Computed values

formula & symmetry & system & method & remark & electron affinity (EA) [eV] \\
\hline
NaO & Cmce & (110) surface, 8.6 Å film & HSE06 & - & 0.98 \\
trigonal Ba$_{2}$MgF$_{6}$(10-10) surface & P-3m1 & 9.9 Å thick film & PBEsol & - & 0.69 \\
HfSn$_{2}$S$_{6}$ & - & 2D form & sX-LDA & - & 6.02 \\
ThRhSb & F-43m & (110) surface, 9.4 Å film & TASK & - & 2.51 \\
monoclinic Pb$_{3}$SnSe$_{2}$Te$_{2}$(010) surface & Cm & 4.4 Å thick film & PBEsol & - & 3.57 \\
cubic MgCuP(110) surface & F-43m & 6.1 Å thick film & HSE06 & - & 3.44 \\
Li2CaI4 & C2/m & (110) surface, 17.3 Å film & HSE12s & - & 2.25 \\
Fr4RbBr5 & Immm & (010) surface, 14.5 Å film & sX-LDA & - & 1.91 \\
HgI$_{2}$ (mercuric iodide) & - & 2D form & LDA & - & 4.58 \\
ScOI & - & S substituting for O (site 2 of 2) in a sheet, 1 in 8 & HSE06 & doubtful & 3.44 \\
orthorhombic InAl$_{2}$N$_{3}$(010) surface & Imm2 & 14.6 Å thick film & TM & - & 4.36 \\
rhombohedral Sc$_{2}$Te$_{3}$ (scandium(III) telluride) & R-3c & (0001)-oriented surface, 13.2 Å thick film & HISS+SOC & - & 5.00 \\
monoclinic BaZnP(010) surface & C2/m & 12.5 Å thick film & PBEsol & - & 2.75 \\
trigonal LaCoPoO$_{6}$(11-20) surface & P312 & 5.2 Å thick film & HISS & - & 4.94 \\
KNaTl2O2 & Cm & (010) surface, 3.5 Å film & SOGGA & - & 1.35 \\
AuPS$_{2}$ & - & 2D form & N12-SX & doubtful & 3.52 \\